Simulation summary

crystal  case  functional  remark  result
O vacancy near the interface in ZrO2/SiO2/Si(001)  in amorphous ZrO2, 2.8 Å away from interface 3, which is the second interface between SiO2 and ZrO2, with 4 bonds to Zr  TASK  one site in one model; a metastable level in HSE06; the same calculation in HSE06 missed its lab check  transition level above valence band of Si (+1/0) 0.26 eV
interstitial C near the interface of HfO2/SiO2 on Si(001) (model 2)  0.1 Å into the amorphous SiO2 from interface 3, the second interface of SiO2 with HfO2, bonded to 2 O + 1 Si at charge +2, bonded to 1 Hf + 1 O + 1 Si at charge -1  HSE06 hybrid DFT  one site in one model; a metastable level; includes a wider rearrangement of the stack; not converged with the cell's size; this method missed its lab check  transition level above valence band of Si (+2/+1) 0.68 eV; transition level below conduction band of Si (+2/+1) 0.44 eV; transition level above valence band of amorphous HfO2 (+2/+1) 3.43 eV; transition level below conduction band of amorphous HfO2 (+2/+1) 2.13 eV; transition level above valence band of amorphous SiO2 (+2/+1) 4.27 eV; transition level below conduction band of amorphous SiO2 (+2/+1) 3.20 eV
an O vacancy with added 2 H near the interface of Hf0.5Zr0.5O2/SiO2 on Si(001)  0.1 Å into the amorphous Hf0.5Zr0.5O2 from interface 2, the first interface of SiO2 with Hf0.5Zr0.5O2  HISS  one site in one model; one charge is only metastable; includes a wider rearrangement of the stack; its depth differs with its charge; the same calculation in HSE06 missed its lab check  transition level above valence band of Si (+2/+1) 2.19 eV; transition level above valence band of Si (+1/0) -1.39 eV
an O vacancy with added H and OH near the interface of SiO2 on Si(001) (model 2)  0.8 Å into the Si from interface 1  TASK  one site in one model; one charge is only metastable; a lower structure may be missing; its rebonding leaves an atom further out short of a bond; the same calculation in HSE06 missed its lab check  transition level above valence band of Si (0/-1) 3.25 eV; transition level above valence band of Si (0/-2) 2.14 eV; transition level above valence band of Si (-1/-2) 1.04 eV
V_O defect in the interface region of Si4O5N2 on Si(001)  4.8 Å from interface 2 in a-Si4O5N2, coordinated by 2 Si  HSE06 hybrid DFT  one site in one model; one charge is only metastable; its rebonding leaves an atom further out short of a bond; not converged with the cell's size; this method missed its lab check  transition level above valence band of Si (+2/0) -0.25 eV; transition level below conduction band of Si (+2/0) 1.38 eV; transition level above valence band of amorphous Si4O5N2 (+2/0) 2.11 eV; transition level below conduction band of amorphous Si4O5N2 (+2/0) 3.90 eV
a Si vacancy near the interface of Al2O3 on Si(001)  8.6 Å into the Si from interface 1, the upper (001) face of Si against Al2O3, at a site bonded to 4 Si  TASK  one site in one model; one charge is only metastable; a nearby site is lower; a lower state of another sort isn't counted; the same calculation in HSE06 missed its lab check  transition level above valence band of Si (+2/+1) -0.60 eV; transition level above valence band of Si (+1/0) -0.10 eV